DFT results

* Mo2TeS3 (Cm), +2% uniaxial strain along [001]: CHGNet 0.3.0+D3(BJ) (machine-learned potential) strain energy per atom 2.506 meV per atom, axial stress under uniaxial loading (tensile positive) 2.128 GPa
* vacancy-ordered double perovskite SnCs<sub>2</sub>I<sub>6</sub>, (001) in-plane biaxial strain of -3%: HSE06+D3(BJ) computed energy gap 0.44 eV
* Fe (Fm-3m): PBEsol (remark: doubtful) elastic stiffness coefficient c<sub>12</sub> 220.3 GPa, largest atomic spin magnetic moment 0.416 μB [experimental value: Fe (γ (fcc), Fm-3m): ordered moment = 0.7 μB (for Fe, approximate, metastable γ-Fe at low temperature)]
* ZrHfAl<sub>4</sub>C<sub>5</sub> (R3m), (0001) in-plane biaxial strain of +1.6%: PBE atomic volume 12.3 Å³/atom
* AgCs<sub>2</sub>SbI<sub>6</sub> (P4/mmm), at p = 2 GPa: PBE unit-cell parameter a 5.911 Å, cell length c 11.76 Å, volumetric mass density 5.079 g cm⁻³, average nearest-neighbor distance ⟨d<sub>NN</sub>⟩ 3.148 Å, minimum first-shell coordination distance d<sub>min</sub> of Sb 2.951 Å, longest Sb bond length in the first coordination shell 2.955 Å
* Pd8GeSi3 (Imm2), at 4 GPa: PBEsol density of electronic states g(E) within roughly 0.4 eV on either side of the Fermi level 0.404 states/eV per atom
* NiTiSi<sub>4</sub> (Amm2): r2SCAN density of electronic states g(E) within roughly 0.2 eV on either side of the Fermi level 0.518 states/eV per atom
* InGe<sub>2</sub>TaO<sub>6</sub> (Fm-3m): LDA (remark: doubtful) direction-averaged hole mass m<sub>h</sub> (harmonic mean) 1.512 m_e
* hcp Ni (P63/mmc), -0.8% biaxial strain in the (11-20) plane: ADP (force field) lowest zone-centre optic mode frequency (negative when imaginary) 141.7 cm^-1
* GaInCdSe<sub>4</sub> (I-4), (110) in-plane biaxial strain of -1.5%: r2SCAN atomic volume 26.9 Å³/atom
* delafossite AlAgO<sub>2</sub> (R-3m): PBE volumetric mass density 6.091 g cm⁻³, average nearest-neighbor distance ⟨d<sub>NN</sub>⟩ 1.985 Å, unit-cell parameter a 2.917 Å, cell length c 18.52 Å, average Al-site bond length (6 nearest neighbors) 1.939 Å [experimental value: a = 2.89, c = 18.27 Å]
* Pd: SevenNet-l3i5 (machine-learned potential) highest zone-center phonon frequency of the computed cell 190.8 cm^-1